DFT results

We ran hybrid DFT (HSE06) on Se on O's site in monoclinic HfO2 (P21/c) (charge -1, spin 1/2, on the O site with 3 Hf at a mean 2.08 Å, about C1 symmetry, nucleus: Hf with 7 O at 2.04 to 2.26 Å, 6.71 Å from the atom with the most spin) (remark: hardly checked against measurements for such a metal; the orbital term is left out, and may be large; the isotropic part lacks core polarization) and found that its Hf-177 isotropic HFCC is 7.03 MHz and its axial part (A∥ − A<sub>iso</sub>)/2 of the ¹⁷⁷Hf hyperfine tensor is 0.07 MHz.